PtTi3B4 (Pmmm)
functional: PBE
total magnetic moment per atom: 0.00 μ_B/atom

Cs2MgTe2O6 (R-3m)
functional: r2SCAN+rVV10
total magnetic moment per atom: 0.00 μ_B/atom

V2H (P42/nmc)
functional: r2SCAN
calculated energy gap: 0.00 eV
experimental value: VH0.5 (alloy): band gap 0 eV (a metal, no gap)

Al3CuCo3Fe (R-3m)
functional: r2SCAN
E_f: -0.36 eV/atom

Cu2Ca3O4Cl2 (I4/mmm)
functional: r2SCAN
total magnetic moment per atom: 0.00 μ_B/atom

RhLiSi2O6 (C2/c)
functional: r2SCAN+rVV10
total magnetic moment per atom: 0.00 μ_B/atom

FeCdS2 (I-42d)
functional: r2SCAN
E_f: -0.63 eV/atom

CoThSbAs (P4/nmm)
functional: PBE
maximum magnetic moment on an individual atom: 1.05 Bohr magnetons
saturation magnetisation μ_0M_s: 0.00 T
Fermi-level spin polarization magnitude: 0.0 %
energetic preference for ferromagnetism over the lowest-lying alternative ordering: -1 meV per magnetic atom

In2Al5P7 (P3)
functional: r2SCAN
calculated smallest direct band-gap energy Eg,dir: 2.44 eV

GaCo3Gd2 (R-3m)
functional: r2SCAN
total magnetic moment per atom: 1.75 μ_B/atom

Si2BON3 (R-3c)
functional: r2SCAN
volume: 12.0 Å³/atom

CrBa2F6 (Cmce)
functional: r2SCAN+U
mass per unit volume: 5.17 g/cm3

Sn2TiO4 (P4_2/mbc)
functional: DD-r2SCANH with spin-orbit coupling
DD-r²SCANH Eg(min. direct) − Eg(fundamental): 0.03 eV

BiLa3Se3 (C2)
functional: HSE06
calculated energy gap: 0.69 eV

scheelite-type BaMoO4 (I41/a)
functional: HSE06
calculated smallest direct band-gap energy Eg,dir: 5.58 eV
experimental value: optical gap 4.3 eV (scheelite, powder, solid-state synthesis at 900 C, crystallite size 154 nm, UV-Vis absorption)

NiTcO3 (R32)
functional: r2SCAN+rVV10
volume: 10.3 Å³/atom